{"compound": "MgAl2Te3Se", "space_group": "P1", "system": "electrons", "method": "r2SCAN + SOC", "Seebeck coefficient at 300 K (doping 1e+18 per cm³) [μV/K]": -405, "Seebeck coefficient at 300 K (doping 1e+19 per cm³) [μV/K]": -218, "Seebeck coefficient at 300 K (doping 1e+20 per cm³) [μV/K]": -102, "Seebeck coefficient at 300 K (doping 1e+21 per cm³) [μV/K]": -46}